Computed values

At the r2SCAN level, BSiPN4 [R3] (+1.5% equibiaxial strain in (10-10)) shows an energy difference ΔE with respect to the unstrained lattice of 7.819 meV atom⁻¹ and a direction-averaged in-plane stress σ_ip (positive for tension) of 7.019 GPa. At the PBEsol level, Be2CdZn2S5 [R3m] (+3% equibiaxial strain in (11-20)) shows an energy difference ΔE with respect to the unstrained lattice of 15.30 meV atom⁻¹ and a direction-averaged in-plane stress σ_ip (positive for tension) of 4.387 GPa. At the optPBE-vdW level, InSbS4 [P2/m] (uniaxial [010] strain of -1.5%, laterally clamped) shows an energy difference ΔE with respect to the unstrained lattice of 2.044 meV atom⁻¹ and an applied uniaxial stress (σ > 0 for tension) of -1.713 GPa. At the rVV10 level, Ga2Se2S [Cm] (-1.5% equibiaxial strain in (100)) shows an energy difference ΔE with respect to the unstrained lattice of 3.880 meV atom⁻¹ and a direction-averaged in-plane stress σ_ip (positive for tension) of -1.825 GPa. According to rev-vdW-DF2, As2Se3 (arsenic selenide) [P-3m1] (under biaxial strain of +2.4% in the (0001) plane, other dimensions fixed) has an energy difference ΔE with respect to the unstrained lattice of 10.54 meV atom⁻¹ and a direction-averaged in-plane stress σ_ip (positive for tension) of 2.766 GPa. According to SevenNet-l3i5 (machine-learned potential), Nb2TiSiC4 [P3m1] (uniaxial [11-20] strain of +2.4%, laterally clamped) has an energy difference ΔE with respect to the unstrained lattice of 5.877 meV atom⁻¹ and an applied uniaxial stress (σ > 0 for tension) of 5.942 GPa. According to PET-OMat-S (machine-learned potential), HgTl2PbBr4 [C2/m] (-0.75% biaxial strain in the (010) plane) has an energy difference ΔE with respect to the unstrained lattice of 0.243 meV atom⁻¹ and a direction-averaged in-plane stress σ_ip (positive for tension) of -0.146 GPa. At the PBEsol level, GaAl2N3 [P3m1] (under uniaxial strain of -2% in the [0001] direction) shows an energy difference ΔE with respect to the unstrained lattice of 5.558 meV atom⁻¹ and an applied uniaxial stress (σ > 0 for tension) of -7.929 GPa. According to EAM (force field), Ta4Au [I4/m] (-1% biaxial strain in the (110) plane) has an energy difference ΔE with respect to the unstrained lattice of 2.276 meV atom⁻¹ and a direction-averaged in-plane stress σ_ip (positive for tension) of -1.978 GPa. According to PET-OMat-S+D3(BJ) (machine-learned potential), Al6As5Sb [P3m1] (-3% equibiaxial strain in (0001)) has an energy difference ΔE with respect to the unstrained lattice of 20.17 meV atom⁻¹ and a direction-averaged in-plane stress σ_ip (positive for tension) of -4.682 GPa. At the MACE-MPA-0 (machine-learned potential) level, Sr2Au3Ge [R-3m] (+0.75% equibiaxial strain in (0001)) shows an energy difference ΔE with respect to the unstrained lattice of 0.512 meV atom⁻¹ and a direction-averaged in-plane stress σ_ip (positive for tension) of 0.465 GPa. At the r2SCAN level, zinc-blende BeSe [F-43m] (+0.8% biaxial strain in the (110) plane) shows an energy difference ΔE with respect to the unstrained lattice of 1.200 meV atom⁻¹ and a direction-averaged in-plane stress σ_ip (positive for tension) of 1.445 GPa. At the HSE06 level, Ir5Al4Ge [P4/mmm] (under uniaxial strain of -1% in the [110] direction) (remark: doubtful) shows an energy difference ΔE with respect to the unstrained lattice of 1.274 meV atom⁻¹. According to bond-order (force field), zinc blende gallium(III) arsenide ([001]–[110] shear strain: +6.75%) has an energy difference ΔE with respect to the unstrained lattice of 15.44 meV atom⁻¹ and a tangential stress of 3.222 GPa. According to r2SCAN, Ga3AlPAs3 [P3m1] (+2% equibiaxial strain in (0001)) has an energy difference ΔE with respect to the unstrained lattice of 9.735 meV atom⁻¹ and a direction-averaged in-plane stress σ_ip (positive for tension) of 3.394 GPa. According to PBEsol, HgZn4Te5 [I-4m2] ([100]–[001] shear strain: +3.6%) has an energy difference ΔE with respect to the unstrained lattice of 3.415 meV atom⁻¹ and a tangential stress of 1.042 GPa.